SevenNet-0 (machine-learned potential) run on MgGd₂Ge₂ (space group No. 127), +1% biaxial strain in the (100) plane, other dimensions held finished: E(ε) − E(0) = 2.053 meV atom⁻¹, avg. in-plane stress (+ = tension) = 1.388 GPa
Tersoff (force field) run on Ge₅Si₇ (space group No. 156), -1% uniaxial strain along [1-100] finished: E(ε) − E(0) = 0.948 meV atom⁻¹, σ (uniaxial, tension positive) = -1.441 GPa
DFT-PBE run on T-La₂CuO₄ (space group No. 139), +1% biaxial strain in the (001) plane finished: E(ε) − E(0) = 1.755 meV atom⁻¹, avg. in-plane stress (+ = tension) = 2.223 GPa
MACE-MPA-0 (machine-learned potential) run on ZrV₄N₅ (space group No. 71), -1.2% uniaxial strain along [100] finished: E(ε) − E(0) = 0.930 meV atom⁻¹, σ (uniaxial, tension positive) = -2.661 GPa
PBE+D3 run on KRbAu₂O₄ (space group No. 38), -3% biaxial strain in the (001) plane (remark: doubtful: it relaxed to a cell whose proportions differ from the given one's by over 8%) finished: E(ε) − E(0) = 11.08 meV atom⁻¹, avg. in-plane stress (+ = tension) = -3.023 GPa
DFT (LDA) run on TiSnS3Se (space group P3m1), +2.4% biaxial strain in the (0001) plane finished: E(ε) − E(0) = 11.13 meV atom⁻¹, avg. in-plane stress (+ = tension) = 3.428 GPa
EAM (force field) run on ordered W₀.₅Mo₀.₅ (space group No. 65), +3% biaxial strain in the (010) plane finished: E(ε) − E(0) = 41.21 meV atom⁻¹, avg. in-plane stress (+ = tension) = 13.10 GPa
GFN1-xTB (tight binding) run on TiO₂(B), +1.5% uniaxial strain along [010] finished: E(ε) − E(0) = 1.192 meV atom⁻¹, σ (uniaxial, tension positive) = 2.407 GPa
DFT-PBE run on CdHgAsI (space group R3m), -1% biaxial strain in the (0001) plane finished: E(ε) − E(0) = 1.853 meV atom⁻¹, avg. in-plane stress (+ = tension) = -0.809 GPa
SevenNet-l3i5 (machine-learned potential) run on Mg₃PAs (space group No. 25), -3% biaxial strain in the (010) plane finished: E(ε) − E(0) = 15.15 meV atom⁻¹, avg. in-plane stress (+ = tension) = -3.546 GPa
PET-OMAD-S (machine-learned potential) run on K2BiSbF12 (space group Cmmm), +1.5% uniaxial strain along [100] finished: E(ε) − E(0) = 0.262 meV atom⁻¹, σ (uniaxial, tension positive) = 0.320 GPa
PET-MAD-S 1.6 (machine-learned potential) run on Tl₂SrPbI₆ (space group No. 12), -4.5% biaxial strain in the (001) plane finished: E(ε) − E(0) = 16.94 meV atom⁻¹, avg. in-plane stress (+ = tension) = -1.498 GPa
SevenNet-0 (machine-learned potential) run on MnCoAs₄ (space group No. 10), -2% biaxial strain in the (001) plane finished: E(ε) − E(0) = 6.260 meV atom⁻¹, avg. in-plane stress (+ = tension) = -3.279 GPa
Stillinger-Weber (force field) run on ordered Hg₀.₅Zn₀.₅S (space group No. 156), -3% biaxial strain in the (0001) plane, other dimensions held finished: E(ε) − E(0) = 24.14 meV atom⁻¹, avg. in-plane stress (+ = tension) = -5.738 GPa
MACE-MPA-0 (machine-learned potential) run on NiAs-type CrTe, +2% uniaxial strain along [11-20], other dimensions held finished: E(ε) − E(0) = 2.608 meV atom⁻¹, σ (uniaxial, tension positive) = 1.774 GPa
PET-MAD-S 1.6 (machine-learned potential) run on Ba3SrTa2O9 (space group P-3m1), -1.6% biaxial strain in the (11-20) plane finished: E(ε) − E(0) = 5.199 meV atom⁻¹, avg. in-plane stress (+ = tension) = -3.497 GPa
PET-OMat-S (machine-learned potential) run on cubic LaAlO₃, -1.6% uniaxial strain along [111] finished: E(ε) − E(0) = 3.207 meV atom⁻¹, σ (uniaxial, tension positive) = -5.879 GPa
rigid-ion Morse (force field) run on cubic SrSnO₃, -2% uniaxial strain along [001] finished: E(ε) − E(0) = 4.457 meV atom⁻¹, σ (uniaxial, tension positive) = -5.454 GPa
MACE-MPA-0+D3(BJ) (machine-learned potential) run on Ga₆Al₂NP₇ (space group No. 6), +1.6% biaxial strain in the (100) plane, other dimensions held finished: E(ε) − E(0) = 6.240 meV atom⁻¹, avg. in-plane stress (+ = tension) = 3.181 GPa
MACE-MPA-0 (machine-learned potential) run on Zn4S2SeTe (space group Pmm2), -2% biaxial strain in the (010) plane finished: E(ε) − E(0) = 6.091 meV atom⁻¹, avg. in-plane stress (+ = tension) = -2.111 GPa
DFT-PBEsol run on K₂As₂SnS₆ (space group No. 147), +1.5% uniaxial strain along [11-20] finished: E(ε) − E(0) = 0.873 meV atom⁻¹, σ (uniaxial, tension positive) = 0.811 GPa
DFT-PBE run on KNaTa₂O₆ (space group No. 123), -1.2% biaxial strain in the (110) plane finished: E(ε) − E(0) = 4.724 meV atom⁻¹, avg. in-plane stress (+ = tension) = -4.752 GPa
CHGNet 0.3.0 (machine-learned potential) run on MgCu2SnS4 (space group I-4), -0.75% uniaxial strain along [001] finished: E(ε) − E(0) = 0.079 meV atom⁻¹, σ (uniaxial, tension positive) = -0.188 GPa
PET-OMat-S (machine-learned potential) run on Cd₅Hg₃S₇Se (space group No. 160), +1.5% uniaxial strain along [0001] finished: E(ε) − E(0) = 1.209 meV atom⁻¹, σ (uniaxial, tension positive) = 0.969 GPa